## amorphous WO3 with 4.1 OH per nm² (a model of tungsten's native oxide) versus amorphous SiO2 with 4.1 OH per nm², initial uptake of (2,4-dimethylpentadienyl)(ethylcyclopentadienyl)ruthenium with no inhibitor, precursor at 10 Pa
transition-state theory on HSE06-D3(BJ)//r2SCAN+rVV10 (no better than guessing on published processes) results
remark: r2SCAN+rVV10 missed its lab check on sticking probabilities; first steps on ideal surfaces, not a film's selectivity; one patch of a glass that a learned potential made; the slab has a lower form; this approach missed its lab check on selectivity; uptake on SiO2 is rough
log10 of the uptake rate on oxidised W over that on SiO$_{2}$ at 250 °C: 6.2
log10 of the uptake rate on oxidised W over that on SiO$_{2}$ at 350 °C: 5.0